Q: What does PET-MAD-S 1.6 (machine-learned potential) give for Cu$_{4}$KNb$_{2}$S$_{8}$Tl (#6) (remark: without LO-TO splitting)?
A: The highest phonon wavenumber at q = 0 (without LO–TO splitting) is 436 cm⁻¹.

Task: estimate the SevenNet-l3i5 (machine-learned potential) result for Al$_{2}$AsGa$_{2}$N$_{5}$ (#160) (at the lattice parameters of InGa$_{2}$Al$_{2}$N$_{5}$) (remark: without LO-TO splitting).
Answer: highest phonon wavenumber at q = 0 (without LO–TO splitting) 737 cm⁻¹

Task: estimate the GAM result for TaRhAl (Imma).
Answer: density of states within about 0.2 eV of the Fermi energy 1.004 states/eV per atom

Task: estimate the HSE result for O$_{7}$Sb$_{2}$Zn$_{2}$ (#12).
Answer: average electron effective mass 0.31 m_0

Task: estimate the GGA-PBEsol result for BaGe$_{2}$O$_{6}$Pb (#225) (remark: without LO-TO splitting).
Answer: highest phonon wavenumber at q = 0 (without LO–TO splitting) 702 cm⁻¹

Q: What does GGA-PBEsol give for AgLi$_{2}$NaO$_{4}$Zr (#8)?
A: The average electron effective mass is 0.57 m_0.

Q: What does BLYP give for gallium niobate (#216) (remark: doubtful)?
A: The hole conductivity effective mass (directional harmonic mean) is 3.729 m_0.

Q: What does optB86b-vdW give for nickel metavanadate (#12) (remark: doubtful: it includes the strain energy of another functional's geometry)?
A: The formation energy from the elements is -2.1 eV atom⁻¹.